r2SCAN predicts that TiTaCo6 (Fm-3m) has an electronic DOS in a window of about ±0.2 eV centered on the Fermi energy of 0.814 states/eV per atom, a Hill shear modulus of 140.5 GPa, an E_Hill of 355.4 GPa, a c11 of 379.1 GPa, a c12 of 188.7 GPa and a c44 of 182.3 GPa.

LAK predicts that titanium copper boride (TiCuB) (R-3m, #166) has an electronic DOS in a window of about ±0.2 eV centered on the Fermi energy of 0.517 states/eV per atom.

PBEsol predicts that Ni3Pt4Cu intermetallic (P4/mmm, #123) (at 5 GPa) has an electronic DOS in a window of about ±0.2 eV centered on the Fermi energy of 1.343 states/eV per atom, an electron spin polarization in an energy window around E_F of -38.59 % and a largest on-site spin moment of 0.700 μ_B.

TASK predicts that Mg2Co2Sn (P4/mbm) has an electronic DOS in a window of about ±0.2 eV centered on the Fermi energy of 0.740 states/eV per atom, an electron spin polarization in an energy window around E_F of -57.43 % and a largest on-site spin moment of 1.396 μ_B.

r2SCAN-L predicts that hafnium niobium fluoride (HfNbF6) (Fm-3m, #225) has an electronic DOS in a window of about ±0.2 eV centered on the Fermi energy of 1.388 states/eV per atom.

AM05 gives Ag2F3 (P4/mmm) an electronic DOS in a window of about ±0.2 eV centered on the Fermi energy of 0.415 states/eV per atom.

optB88-vdW predicts that lutetium polonide (Fm-3m, #225) has an electronic DOS in a window of about ±0.2 eV centered on the Fermi energy of 0.753 states/eV per atom and a mean Fermi velocity ⟨v_F⟩ of 6.353 10⁵ m/s.

LDA+SOC gives TaPd intermetallic (Pm-3m, #221) an electronic DOS in a window of about ±0.2 eV centered on the Fermi energy of 1.229 states/eV per atom, a mean Fermi velocity ⟨v_F⟩ of 4.017 10⁵ m/s and an energy relative to the P4/nmm phase of 348.3 meV atom⁻¹.

BLYP gives Ta3Co2Cu3 (P-62m) an electronic DOS in a window of about ±0.2 eV centered on the Fermi energy of 0.671 states/eV per atom.

r2SCAN gives B2 tin telluride (at 4 GPa) an electronic DOS in a window of about ±0.2 eV centered on the Fermi energy of 0.615 states/eV per atom and a mean Fermi velocity ⟨v_F⟩ of 8.723 10⁵ m/s.

MS2 predicts that bismuth oxytelluride (I4/mmm, #139) has an electronic DOS in a window of about ±0.2 eV centered on the Fermi energy of 0.058 states/eV per atom.

rev-vdW-DF2 predicts that TiV2NiSi2 (R-3m) (remark: doubtful: the average over energy may be far from the value at the Fermi level itself, and can even change the other way) has an electronic DOS in a window of about ±0.2 eV centered on the Fermi energy of 1.087 states/eV per atom.

r2SCAN+rVV10 gives RuCu3Al3 intermetallic (R3m, #160) an electronic DOS in a window of about ±0.2 eV centered on the Fermi energy of 0.508 states/eV per atom.

vdW-DF-cx predicts that ZrNbSi2Bi2 (P4mm) (-2.4% uniaxial strain along [001]) (remark: doubtful) has an electronic DOS in a window of about ±0.2 eV centered on the Fermi energy of 0.329 states/eV per atom.

r2SCAN gives VNi2 intermetallic (I4/mmm, #139) an electronic DOS in a window of about ±0.2 eV centered on the Fermi energy of 0.616 states/eV per atom and a mean Fermi velocity ⟨v_F⟩ of 2.764 10⁵ m/s.

MS2 gives V3Nb2Al intermetallic (P4/mmm, #123) an electronic DOS in a window of about ±0.2 eV centered on the Fermi energy of 0.976 states/eV per atom.

rMS-RPBEl predicts that lithium magnesium platinum arsenide (LiMgPtAs) (F-43m, #216) has an electronic DOS in a window of about ±0.2 eV centered on the Fermi energy of 0.147 states/eV per atom.

MS-PBEl gives Sc3Au4 intermetallic (I4/mmm, #139) an electronic DOS in a window of about ±0.2 eV centered on the Fermi energy of 0.755 states/eV per atom.

r2SCAN gives fluorite-type AuIn2 (+1.5% biaxial strain in the (110) plane) an electronic DOS in a window of about ±0.2 eV centered on the Fermi energy of 0.337 states/eV per atom, a mean Fermi velocity ⟨v_F⟩ of 11.90 10⁵ m/s, a strain energy of 2.364 meV atom⁻¹ and a mean biaxial stress (tension positive) of 1.349 GPa.

rev-vdW-DF2 gives PtTaS2Te2 (P3m1, #156) an electronic DOS in a window of about ±0.2 eV centered on the Fermi energy of 0.578 states/eV per atom.

HSE06 predicts that Hf3FeRh2 intermetallic (P4/mmm, #123) has an electronic DOS in a window of about ±0.2 eV centered on the Fermi energy of 0.366 states/eV per atom, an electron spin polarization in an energy window around E_F of 13.51 % and a largest on-site spin moment of 2.111 μ_B.

revTPSS predicts that rutile vanadium dioxide (P42/mnm, #136) (-2.25% uniaxial strain along [110]) has an electronic DOS in a window of about ±0.2 eV centered on the Fermi energy of 0.480 states/eV per atom, an electron spin polarization in an energy window around E_F of 99.88 % and a largest on-site spin moment of 1.062 μ_B.

r2SCAN gives L12 Ni3Sn (Pm-3m, #221) (+1% biaxial strain in the (001) plane) (remark: doubtful: the average over energy may be far from the value at the Fermi level itself, and can even change the other way) an electronic DOS in a window of about ±0.2 eV centered on the Fermi energy of 0.677 states/eV per atom.

r2SCAN+SOC predicts that HfPtAu7 (Imm2) has an electronic DOS in a window of about ±0.2 eV centered on the Fermi energy of 0.467 states/eV per atom.